First-principles data

When Cd_Nb in trigonal Nb2C (diniobium carbide) [P-3m1] (sublattice concentration 1/18) is calculated with r2SCAN+SOC, the substitution energy is 2.85 eV.

We ran PET-MAD-S 1.6 (machine-learned potential) on Cd_Al in trigonal Zr3Ta2AlC2 [P3m1] (sublattice concentration 1/4) and found that its substitution energy is 1.03 eV.

We ran PET-OMat-S (machine-learned potential) on Pt substituting for Rh in IrRhZnAl [F-43m] (1 in 8) and found that its substitution energy is -0.17 eV.

When Cd substituting for Mg (site 1 of 4) in Mg9In2Al [P4/mmm] (1 in 36) is calculated with HSE, the substitution energy is -0.08 eV.

We ran GGA-PBEsol on S_Sb (site 3 of 3) in trigonal InAl5As3Sb3 [P3m1] (sublattice concentration 1/9) and found that its substitution energy is -0.59 eV.

We ran HSE on Hg_Ag in tetragonal AgCd2InSe4 [I-42m] (sublattice concentration 1/4) and found that its substitution energy is 0.95 eV.

We ran BLYP on Ge_Sn in Cu3Au-type Pt3Sn (sublattice concentration 1/8) (remark: doubtful: it includes the strain energy of another functional's geometry) and found that its substitution energy is 0.58 eV.

When Bi_Pt (site 1 of 2) in trigonal TiPt3S8 [P-3m1] (sublattice concentration 1/12) is calculated with optB86b-vdW (remark: doubtful: it includes the strain energy of another functional's geometry), the substitution energy is 1.52 eV.

When Pd_Cu in cubic IrCoCuSi [F-43m] (sublattice concentration 1/8) is calculated with r2SCAN+rVV10+SOC, the substitution energy is 1.16 eV.

When Mn_Si in tetragonal Fe5B2Si [I4/mcm] (sublattice concentration 1/4) is calculated with MACE-MPA-0 (machine-learned potential), the substitution energy is 1.84 eV.

We ran HSE on Ta_Sr in rock-salt strontium oxide [Fm-3m] (sublattice concentration 1/16) (remark: doubtful: it includes the strain energy of another functional's geometry) and found that its substitution energy is 5.48 eV.

We ran GGA-PBEsol on N_S (next to 1 Cu and 3 Ti) in rhombohedral Cu2Ti3CrS8 [R-3m] (sublattice concentration 1/16) (remark: not the ground state) and found that its substitution energy is 0.61 eV.